First-principles data

crystal; symmetry; case; method; remark; result
isolated neutral Na–Cr diatomic system; -; lowest state identified, atoms colliding head-on, vs. initial relative kinetic energy; scalar-relativistic PBE0; not checked against measurements; "r_min(E = 1000 eV) 0.4121 Å; r_min(E = 3000 eV) 0.2615 Å"
[12̄10](101̄5) STGB of hcp Ru; -; -; r²SCAN; -; largest interstitial void radius, measured to the nearest nucleus 2.11 Å
the reaction CH2NC(CH2)N* → CH2CN* + CH2N* on Si-terminated NiSi2(111); -; -; rev-vdW-DF2; not checked against measurements; reaction energy for separately adsorbed reactants and products 0.48 eV
Pd₂Ca₂Ge; Fdd2, #43; after r2SCAN structural relaxation, unit cell with c < a < b; LAK; -; "ρ₀λ product along a (constant mean free path approximation) 61.9 ×10⁻¹⁶ Ω m²; ρλ along the b axis at constant λ 51.4 ×10⁻¹⁶ Ω m²; ρ₀λ product along c (constant mean free path approximation) 160 ×10⁻¹⁶ Ω m²; constant-mean-free-path ρλ (harmonic mean over the three principal axes) 71.7 ×10⁻¹⁶ Ω m²"
reaction CoCl* → Co* + Cl* on Si-terminated CoSi2(111) precovered with 2.7 Co per nm²; -; surface cell area 1.12 nm²; RPBE//rev-vdW-DF2; the program warned about an electronic state; "activation barrier relative to the adsorbed reactant 0.03 eV; reverse reaction barrier with respect to separately adsorbed products 0.01 eV; transition-state destabilisation relative to the clean surface, both energies referenced to the gas (positive = less stable) -0.27 eV"
reactant complex (RC) of WF₆(g) + Si(NH₂)₄(g) → W(NHSi(NH₂)₃)F₅(g) + HF(g); -; "singlet; second reactant: a molecular model of an amino group; surface modeled: silicon nitride"; r²SCAN-D4//ωB97X-D3(BJ); not checked against measurements; enthalpy change from the free reactants at 298 K -51.0 kJ mol⁻¹
amorphous hydrogenated silicon nitride (SiN:H) with 20 atomic percent hydrogen (simulation cell Si₄₄N₆₂H₂₆); -; one Ar atom, most stable site in a single supercell, center 2.05 Å from the nearest unperturbed host atom, shortest guest–host distance d(Ar–H) = 2.28 Å; r²SCAN+rVV10; "not checked against measurements; the glass is a bond-switching model"; "energy of solution from the gas phase (negative if energetically favourable) 0.42 eV; zero-point correction to the dissolution energy 0.02 eV"
WC; P6̄m2, #187; neutral C vacancy, chemical potentials bounded by the elemental phases or spontaneous vacancy formation, competing compounds not considered; optB86b-vdW on r²SCAN geometries; not checked against measurements; "defect formation energy (W-rich) 2.16 eV; defect formation energy (C-rich) 2.65 eV"
amorphous In-Zn oxide (In:Zn = 1:1); -; "O atom (bonded to 4 Zn; 3.76 Å from the defect) at interstitial H (charge -1; as a hydroxyl; nearest metals Zn at 2.5 Å, In at 2.6 Å, In at 2.7 Å, Zn at 2.8 Å and In at 2.8 Å)"; r²SCAN; "such values missed their lab check; a learned potential made the glass; it may ionize in a larger cell; metals trap two of the electrons, and in HSE06 such forms are almost never as stable as charge +1; includes a lasting rearrangement of the glass"; "C_Q(¹⁷O) -0.77 MHz; asymmetry parameter η of the electric field gradient tensor 0.69"
the reaction CH2CC* → CH2* + C2* on Cu(111); -; -; rev-vdW-DF2; -; "d(C–C) at the saddle point for the bond being cleaved 2.35 Å; magnitude of the TS imaginary frequency with the slab atoms held fixed 226 1/cm; net Bader charge on the adsorbate in the activated complex -1.13 e; zero-point energy correction to the forward activation energy -0.09 eV"
GaAs; -; Cr-on-Ga substitution, defect charge -1, spin moment 4 μ_B, concentration 1·10²⁰ cm⁻³, neglecting scattering by free electrons and holes; r²SCAN + T-matrix and Boltzmann transport; "this method missed its lab check on dopants that give free carriers; the defect's scattering is probably a little low; leaves out scattering by the defect's spin or reorientation; rough, as its electronic state depends on the k-points; sensitive to a small gap between the defect's levels"; "lattice thermal conductivity κ_L at 300 K for a boundary mean free path of 20 nm 5.45 W/m-K; lattice thermal conductivity κ_L at 300 K for a boundary mean free path of 100 nm 9.49 W/m-K; lattice thermal conductivity κ_L at 300 K for a boundary mean free path of 1000 nm 12.8 W/m-K"
a-InGaZnO₄ at a low density of 4.75 g/cm³; -; "O atom (bonded to 2 In and 1 Zn; 2.92 Å from the defect) at an O vacancy (charge 0; the missing O was bonded to 2 In, 1 Ga and 1 Zn; nearest metals Zn at 1.8 Å, Ga at 1.9 Å, In at 2.6 Å, In at 2.6 Å and Ga at 3.3 Å)"; HSE06 on r²SCAN geometries; "such values missed their lab check; a learned potential made the glass; the sign means little, as η is near 1"; C_Q(¹⁷O) 5.32 MHz
isolated neutral K–Zr diatomic system; -; lowest-energy electronic solution found, vs. two non-interacting atoms; scalar-relativistic r²SCAN; not checked against measurements; "pair potential V(r) at r = 0.25 Å 8207.0 eV; pair potential V(r) at r = 0.3 Å 5403.5 eV; pair potential V(r) at r = 0.35 Å 3771.2 eV; pair potential V(r) at r = 0.4 Å 2635.3 eV; pair potential V(r) at r = 0.45 Å 1872.9 eV; pair potential V(r) at r = 0.5 Å 1374.8 eV"
the gas-phase ion-pair formation e⁻ + ZrCpF3 → ZrCpF2⁺ + F⁻ + e⁻; -; -; B2GP-PLYP-D3(BJ)//ωB97X-D3(BJ); not checked against measurements; thermochemical threshold at 0 K 9.87 eV
GaN(0001), with OH on three in four of the top Ga atoms and H2O on the rest; -; reaction O-H* + SiMe3(NMe2) → O-SiMe3* + HNMe2 (first ligand exchange), 1.05 nm² surface cell; r²SCAN+rVV10; the polar slab has an unscreened field; "ΔE_ZPE of the intrinsic activation barrier (adsorbed state → TS) 0.03 eV; zero-point energy correction to the transition-state energy relative to the separated reactants 0.04 eV; change in the pre-reaction adsorption energy on including ZPE 0.01 eV; ΔZPE of reaction (separated reactants → separated products) 0.05 eV"
free-standing (1̄11) slab of monoclinic (P21/c) Hf₀.₅Zr₀.₅O₂ with 6 cation layers; -; Hf and Zr in alternate planes, bare, doped with 1 Sr for Hf and 1 O vacancy per 44 Å² cell, dopants in the outermost cation layer; one-shot HSE06 on r²SCAN+rVV10 orbitals and geometries; "not checked against measurements; the k-mesh can miss a band edge"; "ionization potential (IP) at the face nearest the dopants 6.29 eV; VBM depth below the far-side vacuum level 7.59 eV; EA (surface nearest the dopants) 1.14 eV; electron affinity (EA) at the face farther from the dopants 2.44 eV; calculated E_g (counting any surface states) 5.14 eV"
Si atom dissolved interstitially in amorphous Ta₅₀N₃₂O₁₈; -; inserted into the largest voids, then relaxed, average over sites; RPBE on r²SCAN geometries; "not checked against measurements; a learned potential made the glass; the glass settled further at some sites"; heat of solution relative to bulk Si 0.73 eV
Co(cyclo[C(CHCH3)CHCHCHCH])(EtCp) adsorbed on Co(0001); -; -; optB88-vdW//rev-vdW-DF2; the same calculation in rev-vdW-DF2 missed its lab check; formation energy relative to Co(s), CH₄(g) and H₂(g) 12.68 eV
tetragonal (P42/nmc) HfO2 with Y on 3.12% of the cation sites and F on 1.56% of the anion sites; -; stress-free, one quasi-random Hf31YO63F cell; r²SCAN+rVV10; -; "mean Bader net atomic charge on yttrium 2.27 e; mean Bader net atomic charge on hafnium 2.74 e; mean Bader net atomic charge on oxygen -1.37 e; mean Bader net atomic charge on fluorine -0.82 e"
aqueous oxidation of the Si-H bond of Si-H at a corner of a ten-atom cage cut from silicon and capped with H, as on a (111) face (a cluster model of silicon) by HO2⁻; -; 3 more waters included explicitly, 1 mol dm⁻³ etchant, oxidation proceeds stepwise; ωB97M-V/SMD//B3LYP-D4; this method missed its lab check; "relative electronic energy of the pre-reactive complex (separated reactants set to zero) -25.8 kJ mol⁻¹; relative electronic energy of TS1 (Si–O bond forming, separated reactants = 0) -26.5 kJ mol⁻¹; ΔE_elec of the intermediate (adduct) vs. separated reactants -44.9 kJ mol⁻¹; electronic energy of the post-reaction complex with respect to the separated reactants -467.2 kJ mol⁻¹"
[Ti(HCO₃)(OH)₃(H₂O)₂] species in an aqueous medium; -; "distorted octahedral, singlet, ligand bound by 1 O, protonated at O; ligand, in any protonation state: carbonate"; B3LYP-D4/C-PCM with no outer waters; -; "bond distance d(O–H) for the H with the most positive atomic charge 0.971 Å; ZPE correction 302.9 kJ mol⁻¹; number of atoms directly bonded to the titanium atom 6"
RuF₄* → RuF₃* + F* on Ru/Si-terminated RuSi(110) with the CsCl structure; -; -; optB88-vdW//rev-vdW-DF2; this method puts whole depositions too far uphill; reaction energy for separately adsorbed reactants and products -0.42 eV
gas-phase dissociation ZnMe(NEt2)⁺ → ZnMe⁺ + NEt2; -; -; ωB97M-V//ωB97X-D3(BJ); not checked against measurements; dissociation energy (T = 0 K) 3.13 eV
reaction Mo((CH3)3CN)2(N(CH3)2)2* → Mo((CH3)3CN)(N(CH3)2)2* + (CH3)3CN* on Mo(110) precovered with 3.4 C2H5 per nm²; -; surface cell area 1.75 nm²; optB88-vdW//rev-vdW-DF2; the same calculation in rev-vdW-DF2 missed its lab check on clean surfaces' barriers; "E_TS − E(gas-phase reactant) -1.91 eV; transition-state destabilisation relative to the clean surface, both energies referenced to the gas (positive = less stable) 2.33 eV"
interstitial H in amorphous In-Ga oxide (In:Ga = 1:5); -; 180-atom sample no. 3, Fermi level at the conduction band minimum, against ½H2; DD-PBE0; "a learned potential made the glass; the activation energy is too high, to judge by measurements; the highest saddle's energy is only estimated"; E_form,min + E_mig (long-range), charge +1 1.22 eV
gaseous SiO; -; name: silicon monoxide; ωB97X-D3(BJ); -; "Si Hirshfeld charge 0.43 e; O Hirshfeld charge -0.43 e"
substitutional N at a top-layer Si site of Ni/Si-terminated NiSi(010); -; b < a < c setting, N relaxes off-site; rev-vdW-DF2; "this method missed its lab check on pure metals; a host atom moved far off its site; metastable, as a structure with a displaced host atom lies lower"; "E_form(N_Si) with respect to NH₃(g) − 3/2 H₂(g) and solid Si 2.06 eV; ΔE_seg (this site minus the equivalent site at 5.0 Å depth) -1.66 eV"
O vacancy plus added H and F near the interface between amorphous HfO₂ and the amorphous InGaZn₄O₇ beneath it; -; distance from interface 1 into the amorphous HfO₂: 0.2 Å; r²SCAN; "one site in one model; one charge is only metastable; includes a wider rearrangement of the stack; the same calculation in HSE06 missed its lab check"; ε(+2/0) − E_VBM, a-InGaZn₄O₇ 2.87 eV
L12 LuAl₃; -; Fuchs–Sondheimer p = 0, no grain-boundary scattering, averaged over orientations; r²SCAN + a Boltzmann size-effect model; "not checked against measurements; its bulk resistivity comes from a calculation that missed its lab check"; "resistivity at 295 K for a film thickness of 5 nm 18.5 μΩ·cm; resistivity at 295 K for a film thickness of 10 nm 13.0 μΩ·cm; resistivity at 295 K for a film thickness of 20 nm 9.94 μΩ·cm; resistivity at 295 K for a film thickness of 50 nm 7.97 μΩ·cm"
gaseous Mn(dmamp)2; -; dmamp: 1-dimethylamino-2-methyl-2-propoxo; ωB97M(2)//PBE0-D3(BJ); -; energy of the quartet relative to the sextet 35.7 kJ/mol
a-Si₃N₄ with 4.3 NH₂/nm² and 4.3 NH/nm²; -; "reaction N-H* + Ru(EtCp)(dmpd) → N-Ru(EtCp)* + Hdmpd (Ru(EtCp)(dmpd) = (2,4-dimethylpentadienyl)(ethylcyclopentadienyl)ruthenium) at a full inhibitor layer of acetylacetone (enol) (bound by Hacac + NH2* → C5H7O2* + NH3; 3.4 per nm²), 1.16 nm² supercell"; r²SCAN+rVV10; "not checked against measurements; from a constrained structure, not a true saddle; its edge-sharing tetrahedra may be unusually reactive; one patch of a glass that a learned potential made; other bonds change too; the slab has a lower form"; "transition-state energy relative to the separated reactants 5.36 eV; E_a from the adsorbed state 6.11 eV; ΔE_TS = E_TS(with inhibitor) − E_TS(without inhibitor), best site on each surface 5.05 eV"
reaction Ni(Cp)* → Ni(cyclo[CCHCHCHCH])* + H* on Al/Ni-terminated NiAl(110) precovered with 3.2 I per nm²; -; surface cell area 0.94 nm²; RPBE//rev-vdW-DF2; this method puts whole depositions too far uphill; reaction energy for separately adsorbed reactants and products 1.50 eV